Calculated properties

According to DFT (PBEsol), Au₂Mn in I4/mmm, tetragonal has a lowest optical-branch frequency at the BZ center (negative for an imaginary mode) of 114.6 cm⁻¹. According to DFT (PBEsol), Cd2GeTe4 in I-4 (on the lattice of Hg2GeTe4) has a lowest optical-branch frequency at the BZ center (negative for an imaginary mode) of 42.16 cm⁻¹. According to DFT (PBEsol), HfNW₂ in Cmmm, orthorhombic has a lowest optical-branch frequency at the BZ center (negative for an imaginary mode) of 90.59 cm⁻¹. At the r2SCAN meta-GGA level, CsZn2 in Imma shows a lowest optical-branch frequency at the BZ center (negative for an imaginary mode) of -46.95 cm⁻¹. At the r2SCAN meta-GGA level, B₂Rh₃Sc in P6/mmm, hexagonal ([0001]–[11̄00] shear strain: +4.5%) shows a lowest optical-branch frequency at the BZ center (negative for an imaginary mode) of -28.58 cm⁻¹. According to DFT (PBEsol), Rb2NaCaF6 in Fm-3m (at 6 GPa) has a lowest optical-branch frequency at the BZ center (negative for an imaginary mode) of -62.44 cm⁻¹. At the HSE06 hybrid DFT level, ZnIn4P4Se in R3m shows a lowest optical-branch frequency at the BZ center (negative for an imaginary mode) of 38.68 cm⁻¹. According to r2SCAN meta-GGA, Ta2VMoGa2 in P-4m2 (on the lattice of Hf2VMoGa2) has a lowest optical-branch frequency at the BZ center (negative for an imaginary mode) of 44.48 cm⁻¹.